Calculated properties

Calculations on Rh on Al's site in α-Al2O3 (space group R-3c) (neutral) with r2SCAN yield a d(Rh–O) for the 3 closest O atoms of 2.01 Å, a Rh–O bond-stretching stiffness for each of the 3 O atoms closest to Rh of 12.6 eV/Å², a rhodium–oxygen separation for the 4th to 6th closest neighbouring oxygen atoms of 2.02 Å and a Rh–O stretching force constant for the 4th to 6th nearest O atoms of 11.8 eV/Å².